DFT results

A Ga atom (bonded to 4 O; 3.20 Å from the defect) at an O vacancy holding one H (charge -1; as H on metal; the missing O was bonded to 2 In, 1 Ga and 1 Zn; nearest metals In at 2.1 Å, Zn at 2.1 Å, Ga at 2.1 Å, In at 2.2 Å and Zn at 3.3 Å) in amorphous phase of In-Ga-Zn-O with 2:1:3 cation stoichiometry was studied in DFT-r2SCAN (remark: not checked against measurements; a learned potential made the glass; metals trap two of the electrons, and in HSE06 such forms are almost never as stable as charge +1; includes a lasting rearrangement of the glass; without the cell's charged background, about 0.2 eV higher per unit of positive charge; with the core hole its sign may differ), where its initial-state chemical shift of the Ga 1s binding energy from its mean in the defect-free film equals 0.13 eV and its initial-state ΔBE(Ga 1s) vs. the same atom without the defect equals 0.26 eV.

A Ga atom (bonded to 4 O; to 5 O without the defect; 2.42 Å from the defect) at an O vacancy holding one H (charge -1; as H on metal; the missing O was bonded to 3 Ga and 1 Zn; nearest metals Ga at 2.0 Å, Ga at 2.2 Å, Ga at 2.4 Å, Zn at 2.4 Å and Ga at 3.0 Å) in amorphous In-Ga-Zn oxide (In:Ga:Zn = 1:3:2) was studied in DFT-r2SCAN (remark: not checked against measurements; a learned potential made the glass; it may ionize in a larger cell; metals trap two of the electrons, and in HSE06 such forms are almost never as stable as charge +1; includes a lasting rearrangement of the glass; without the cell's charged background, about 0.2 eV higher per unit of positive charge; with the core hole its sign may differ), where its initial-state chemical shift of the Ga 1s binding energy from its mean in the defect-free film equals 0.16 eV and its initial-state ΔBE(Ga 1s) vs. the same atom without the defect equals 0.15 eV.

A Ga atom (bonded to 4 O; 3.36 Å from the defect) at an O vacancy (charge 0; the missing O was bonded to 2 In and 1 Ga; nearest metals In at 1.0 Å, In at 2.2 Å, Ga at 2.9 Å, Ga at 3.4 Å and Zn at 3.7 Å) in amorphous InGaZnO<sub>4</sub> generated with a cooling rate of 270 K/ps was studied in DFT-r2SCAN (remark: not checked against measurements; a learned potential made the glass; the structure isn't a minimum in HSE06; with the core hole its sign may differ), where its initial-state chemical shift of the Ga 1s binding energy from its mean in the defect-free film equals 0.03 eV and its initial-state ΔBE(Ga 1s) vs. the same atom without the defect equals -0.63 eV.

Within DFT-r2SCAN, a Ga atom (neighbours O at 1.82, 1.83 and 1.86 Å; H at 1.73 Å; nearest metal Zn at 2.99 Å; 1.73 Å from the defect) at an O vacancy holding one H (charge -1; as H on metal; the missing O was bonded to 1 In, 1 Ga and 2 Zn; nearest metals Zn at 1.9 Å, Ga at 1.9 Å, Zn at 2.4 Å, In at 3.2 Å and Ga at 3.4 Å) in amorphous phase of In-Ga-Zn-O with 3:1:2 cation stoichiometry (remark: not checked against measurements; a learned potential made the glass; it may ionize in a larger cell; metals trap two of the electrons, and in HSE06 such forms are almost never as stable as charge +1; without the cell's charged background, about 0.2 eV higher per unit of positive charge; with the core hole its sign may differ) is found to have an initial-state chemical shift of the Ga 1s binding energy from its mean in the defect-free film of 0.74 eV and an initial-state ΔBE(Ga 1s) vs. the same atom without the defect of 0.53 eV.

A Ga atom (neighbours O at 1.87, 1.93, 2.02, 2.03, 2.05 and 2.24 Å; nearest metal In at 2.83 Å) in amorphous In-Ga-Zn oxide (In:Ga:Zn = 2:1:1) (defect-free, quenched sample 1) was studied in DFT-r2SCAN (remark: not checked against measurements; a learned potential made the glass), where its initial-state chemical shift of the Ga 1s binding energy from its mean in the defect-free film equals -0.12 eV.

A Ga atom (bonded to 4 O; 3.50 Å from the defect) at an O vacancy holding one H (charge +1; as H on metal; the missing O was bonded to 3 Ga; nearest metals Ga at 1.7 Å, Ga at 2.5 Å, Ga at 2.6 Å, Ga at 3.6 Å and Ga at 3.6 Å) in Ga<sub>2</sub>O<sub>3</sub> in the amorphous phase was studied in DFT-r2SCAN (remark: not checked against measurements; a learned potential made the glass; includes a lasting rearrangement of the glass; without the cell's charged background, about 0.2 eV higher per unit of positive charge; with the core hole its sign may differ), where its initial-state chemical shift of the Ga 1s binding energy from its mean in the defect-free film equals 0.08 eV and its initial-state ΔBE(Ga 1s) vs. the same atom without the defect equals 0.18 eV.

Within DFT-r2SCAN, a Ga atom (bonded to 5 O; 3.97 Å from the defect) at an O vacancy (charge 0; the missing O was bonded to 1 In and 2 Ga; nearest metals Ga at 1.7 Å, Ga at 1.7 Å, In at 2.5 Å, In at 2.9 Å and Ga at 3.2 Å) in amorphous In-Ga oxide (In:Ga = 1:1) (remark: not checked against measurements; a learned potential made the glass; with the core hole its sign may differ) is found to have an initial-state chemical shift of the Ga 1s binding energy from its mean in the defect-free film of 0.26 eV and an initial-state ΔBE(Ga 1s) vs. the same atom without the defect of -0.05 eV.

Within DFT-r2SCAN, a Ga atom (bonded to 4 O; 3.69 Å from the defect) at an O vacancy holding one H (charge -1; as H on metal; the missing O was bonded to 2 In and 2 Ga; nearest metals In at 1.5 Å, Zn at 1.7 Å, In at 2.3 Å, Ga at 2.8 Å and Ga at 3.7 Å) in amorphous phase of In-Ga-Zn-O with 4:2:3 cation stoichiometry (remark: not checked against measurements; a learned potential made the glass; metals trap two of the electrons, and in HSE06 such forms are almost never as stable as charge +1; without the cell's charged background, about 0.2 eV higher per unit of positive charge; with the core hole its sign may differ) is found to have an initial-state chemical shift of the Ga 1s binding energy from its mean in the defect-free film of 0.06 eV and an initial-state ΔBE(Ga 1s) vs. the same atom without the defect of 0.01 eV.